## C1 Ga1 Nb1 W1 (Pm)
LDA+SOC results
near-Fermi-level density of states (DOS, window half-width ≈ 0.2 eV): 0.457 states/eV per atom

## Cu2ZnGeS4 (Ama2), -0.75% biaxial strain in the (100) plane
r2SCAN results
maximum first-shell S–neighbour separation r_max: 2.459 Å
strain perpendicular to the (100) plane: 0.821 %

## Pb1 S6 Sn1 Sr4 (C2/m)
PBEsol results
median photon energy of the optical transitions: 4.432 eV

## C10H5Cl2NO2 (P-1), at 2 GPa
rVV10 results
remark: doubtful
effective mass of electrons: 4.77 m_e

## Al1 Co7 (Fm-3m)
r2SCAN results
near-Fermi-level density of states (DOS, window half-width ≈ 0.2 eV): 0.646 states/eV per atom
spin polarization near the Fermi level: -56.39 %
maximum spin magnetic moment on a single atom: 1.895 μB

## In8As7Sb (P-4m2), +3.6% biaxial strain in the (001) plane
r²SCAN+D3(BJ)-ATM results
mean in-plane stress (negative in compression): 2.366 GPa

## Hf6ZnBi2 (P-62m)
PET-MAD-S 1.6 (machine-learned potential) results
elastic modulus C44: 66.24 GPa
Poisson's ratio from the Hill-averaged bulk and shear moduli: 0.288
longitudinal sound speed in the polycrystalline material: 3.686 km s⁻¹
transverse acoustic velocity vT in polycrystalline form: 2.012 km s⁻¹
θD from the mean sound velocity: 238.6 K

## Cu5 Ni2 Pd1 (I4/mmm)
WC results
near-Fermi-level density of states (DOS, window half-width ≈ 0.2 eV): 0.733 states/eV per atom

## Cr1 Ir5 V4 (P4/mmm)
TM results
near-Fermi-level density of states (DOS, window half-width ≈ 0.2 eV): 1.056 states/eV per atom

## ordered WSe1.5Te0.5 (P-6m2)
r²SCAN+rVV10 results
harmonic average of the effective mass of holes over crystal directions: 0.775 m_e

## Au7 Ir1 (Fm-3m)
WC results
calculated band gap Eg: 0.00 eV

## Br1 Cl3 Cu1 Fe1 (P1)
PBEsol results
harmonic average of the effective mass of holes over crystal directions: 1.935 m_e
maximum spin magnetic moment on a single atom: 3.550 μB